First-principles data

(010) YF3 surface, reaction Y* + 3 F* + SiH4(g) → Y vacancy + YHF2(g) + SiH3F(g) at a top Y atom (originally bonded to 8 F), 1.66 nm² supercell by r2SCAN+rVV10 (remark: this method missed its lab check on which materials etch) => overall reaction energy per atom removed 7.81 eV
free pair of neutral beryllium and gallium atoms, lowest electronic state found, relative to the separated-atom limit by scalar-relativistic LDA (remark: not checked against measurements) => E_int at R = 1.4 Å 4.831 eV, E_int at R = 1.5 Å 2.912 eV, E_int at R = 1.6 Å 1.610 eV, E_int at R = 1.8 Å 0.088 eV, E_int at R = 2 Å -0.804 eV, E_int at R = 2.2 Å -1.128 eV
W(CH3)6* → W(CH3)5* + CH3* on W(110) by optB88-vdW//rev-vdW-DF2 (remark: this method puts whole depositions too far uphill) => reaction energy with each species adsorbed separately -3.77 eV
gas-phase dissociative ionization e⁻ + SiEt(OMe) → Si(OMe)⁺ + C2H5 + 2 e⁻ by ωB97M-V//ωB97X-D3(BJ) (remark: not checked against measurements) => thermodynamic threshold energy at 0 K 9.03 eV
an N dangling bond (backed by two Si) near the interface of Si3N4 on the polar faces of Al0.25Ga0.75N, 3.3 Å into the amorphous Si3N4 from interface 2, the N face, (000-1), of Al0.25Ga0.75N against Si3N4, total charge +1, reaction: N-H + H on an anion → bare N + H2 by HISS + transition-state theory with a kT/h prefactor (remark: one path at one site in one model; the bonds that change differ from those named; an end point may not be fully relaxed; more than one step, with one saddle converged; a lower spin state wasn't relaxed; not checked against measurements) => log10 of the forward rate constant (s⁻¹) from the ZPE-corrected barrier at 125 °C -39.9, log10 of the forward rate constant (s⁻¹) from the ZPE-corrected barrier at 400 °C -18.1
benzene adsorbed on bare cubic TaN(100), distorted, intact molecule, surface coverage 0.65 nm^-2 by r2SCAN+rVV10 (remark: the thin slab distorts; the surface is metastable, as it has a lower form) => surface distortion energy 0.89 eV, adsorbate contribution to the deformation energy 2.15 eV, E_int between the deformed adsorbate and surface -4.99 eV, nonlocal correlation contribution to the adsorption energy (dispersion) -0.65 eV
diamond cubic Si, arsenic interstitial, charge 0, spin 1/2, about Cs symmetry, nucleus: Si with 1 As at 2.27 Å and 3 Si at 2.31 to 2.36 Å, 2.27 Å from the atom with the most spin by DD-PBE0 on HSE06 geometries => net unpaired spin inside the atomic Voronoi polyhedron 0.015 electrons
a-InGaZnO (In:Ga:Zn = 10:1:1), Ga atom (bonded to 4 O; 3.01 Å from the defect) at interstitial H (charge +1; as a hydroxyl; nearest metals In at 2.6 Å, In at 2.7 Å, In at 2.8 Å, Ga at 3.0 Å and In at 3.2 Å) by r2SCAN (remark: not checked against measurements; a learned potential made the glass; without the cell's charged background, about 0.2 eV higher per unit of positive charge; with the core hole its sign may differ) => Ga 1s binding energy shift in the initial-state approximation, relative to the Ga mean in the pristine film 0.27 eV, Ga 1s binding energy shift without final-state effects, relative to the same atom in the absence of the defect 0.12 eV
isolated slab with 6 metal-atom layers built from bulk P42/nmc HfO2 in the (101) orientation, indexed on a 3.6 × 3.6 × 5.2 Å cell, bare, doped with 1 Nb for Hf and 1 N for O per 45 Å² cell, dopants in the second cation layer by r2SCAN+rVV10 (remark: this method missed its lab check; the doped film is only metastable; the doped film is only metastable with the dopants in the middle) => segregation energy from the film's middle (negative if favorable) -0.115 eV per Nb
excess Ba atom dissolved in methylated organosilicate (SiCOH), one –CH3 per Si, q = +2 e, averaged over the simulation cells by r2SCAN (remark: not checked against measurements; the glass is a bond-switching model; a saddle is unconfirmed) => barrier for 10 Å migration out of its deepest site 1.31 eV
gaseous RuH2(PF3)4⁻, doublet, anion of: dihydridotetrakis(trifluorophosphine)ruthenium by ωB97X-D3(BJ) => E_ZPE 1.546 eV
vapor-phase elimination of atomic I from GeHI to give GeH by PBE0-D3(BJ)//ωB97X-D3(BJ) (remark: not checked against measurements) => bond dissociation energy D_0 2.88 eV
the gas-phase reaction Al(acac)I2 → Al(CH3C(O)CHC(CH2)O)I + HI, acac: acetylacetonate by optB88-vdW//PBE0-D3(BJ) (remark: not checked against measurements) => ΔrH(298 K) 263.1 kJ/mol
SiFI2* → SiFI* + I* on the Si-terminated tetragonal WSi2(112) surface by RPBE//rev-vdW-DF2 (remark: not checked against measurements; the surface itself rearranges) => reaction energy with each species adsorbed separately -0.48 eV
uncharged aqueous species [TiF(OH)3(H2O)2], singlet with an octahedral ligand arrangement by ωB97M-V/SMD//B3LYP-D4 with 12 explicit outer waters => total IAO charge on the outer water molecules 0.08 e
alpha-Al2O3 (space group R-3c, No. 167), copper atom occupying an aluminum lattice site, charge state -2, off-center Cu, free-carrier scattering neglected, defect concentration 1×10²⁰ cm⁻³ by PBEsol (partly with r2SCAN force constants) + T-matrix and Boltzmann transport (remark: the same calculation in r2SCAN missed its lab check on dopants that give free carriers; the defect's scattering is probably a little low) => average rate of phonon scattering by defects at 2 THz 2.0 ns⁻¹, average rate of phonon scattering by defects at 3 THz 29 ns⁻¹, average rate of phonon scattering by defects at 4 THz 230 ns⁻¹, average rate of phonon scattering by defects at 6 THz 98 ns⁻¹, average rate of phonon scattering by defects at 8 THz 140 ns⁻¹, average rate of phonon scattering by defects at 12 THz 180 ns⁻¹